Simulation summary

At the r2SCAN meta-GGA level, a random mixed crystal of Ag3As0.75P0.25O4 (P-43n) (remark: The cell didn't keep the structure that is given, since the atoms of one kind of site moved 0.27 Å together, so its values are those of a distorted form) shows a volume of 14 Å³ per atom.
According to r²SCAN with HSE06 band edges, a N-on-O antisite (N_O) in Zr2ON2 (P1) (Wyckoff position 1a (0.29, 0.3, 0.82)) (remark: further charges may be stable) has a transition level above valence band (0/-1) of 0.03 eV and a transition level below conduction band (0/-1) of 2.62 eV.
At the HSE06 hybrid DFT level, a pair made of a C atom occupying a N lattice site and a B vacancy defect (C_N–Vac_B) in boron nitride (BN) (F-43m) (remark: C_N–v_B can rearrange into a lower defect) shows a transition level above valence band (0/-1) of 2.07 eV, a transition level below conduction band (0/-1) of 3.72 eV, a transition level above valence band (-1/-2) of 2.69 eV and a transition level below conduction band (-1/-2) of 3.11 eV.
According to r²SCAN with HSE06 band edges, a N-on-Ga antisite (N_Ga) in ordered In0.5Ga0.5N (I-42d) has a unpaired electrons (charge +2) of 0.00 and a unpaired electrons (charge +1) of 1.